hydroxylated monoclinic HfO2(-111) surface (2.3 terminal OH/nm², 2.3 bridging OH/nm²), surface Hf atom (bonded to 6 O, and to C of the adsorbate; 1.6 Å below the adsorbate-free surface's top heavy atom) beside intact adsorbed RuCp2, adsorbed at a surface density of 0.76 × 10¹⁴ per cm² by r2SCAN on r2SCAN+rVV10 geometries (remark: less sure, as electrons probably drifted into a level that the hole pulls down) -> final-state Bader charge of Hf, including the core-hole charge 2.75 e